Task: estimate the ωB97X-D3(BJ) result for the product complex of the gas-phase protolysis Pt(CH3)3Cp + N2H4 → Pt(NH2NH)(CH3)3 + CpH (singlet).
Answer: r(Pt–C) of the scissile bond 2.46 angstrom, Pt-C Mayer bond order (bond broken by the reaction) 0.53, r(H–N) of the scissile bond 2.59 angstrom, H-N Mayer bond order (bond broken by the reaction) 0.00, Pt–N distance (bond formed in the reaction) 2.10 angstrom and MBO of the Pt–N bond that forms in the reaction 1.00

Q: What does ωB97X-D3(BJ) give for gaseous Pt(CO)3(py) (name: tricarbonyl(pyridine)platinum)?
A: The Pt–C distance (center to ligand) is 1.938 angstrom, the Pt-N internuclear distance is 2.481 angstrom, the narrowest C–Pt–C angle is 116 degrees, the maximum C-Pt-C angle is 117 degrees, the smallest ∠(C–Pt–N) is 101 degrees and the ∠(C–Pt–N)_max is 102 degrees.

Q: What does ωB97X-D3(BJ) give for the gas-phase protolysis Pt(CH3)3Cp + HI → Pt(CH3)3I + CpH?
A: The length of the reacting Pt–C bond in the first reactant is 2.32 angstrom, the Mayer bond order of the reacting Pt-C bond in the first reactant is 1.37, the atomic charge of Pt in the first reactant from Hirshfeld population analysis is 0.49 e, the second reactant's reacting H–I bond length is 1.61 angstrom and the BO_Mayer(H–I) of the reacting bond in reactant 2 is 0.99.

Task: estimate the ωB97X-D3(BJ) result for the transition state of the gas-phase ligand exchange Pt(MeCp)(CH3)3 + SiCl4 → Pt(MeCp)(CH3)2Cl + SiCl3CH3 (singlet path).
Answer: distance between the Pt and C atoms of the bond being broken 2.76 angstrom, Mayer bond order for the Pt-C bond being cleaved 0.19, distance between the Si and Cl atoms of the bond being broken 2.41 angstrom, Mayer bond order for the Si-Cl bond being cleaved 0.62, forming Pt–Cl bond length 3.03 angstrom and Mayer bond order (MBO) of the Pt–Cl bond being formed 0.34

Task: estimate the ωB97X-D3(BJ) result for the gas-phase ligand exchange Pt(MeCp)(CH3)3 + Al(C2H5)3 → Pt(C2H5)(MeCp)(CH3)2 + Al(C2H5)2(CH3).
Answer: length of the reacting Pt–C bond in the first reactant 2.05 angstrom, Mayer bond order of the reacting Pt-C bond in the first reactant 0.95, atomic charge of Pt in the first reactant from Hirshfeld population analysis 0.49 e, second reactant's reacting Al–C bond length 1.96 angstrom, BO_Mayer(Al–C) of the reacting bond in reactant 2 1.03 and q$_{Hirshfeld}$(Al) in reactant 2 0.57 e

Task: estimate the ωB97X-D3(BJ) result for an intermediate of the gas-phase silylation Pt(CH3)2(cod) + SiHCl3 → Pt(SiCl3)(CH3)(cod) + CH4 (singlet, whose only reacting bonds are the old Pt-C and the new Pt-Si; cod: 1,5-cyclooctadiene).
Answer: r(Pt–C) of the scissile bond 2.08 angstrom, Pt-C Mayer bond order (bond broken by the reaction) 0.95, r(H–Si) of the scissile bond 2.64 angstrom, H-Si Mayer bond order (bond broken by the reaction) 0.07, Pt–Si distance (bond formed in the reaction) 2.27 angstrom and MBO of the Pt–Si bond that forms in the reaction 0.89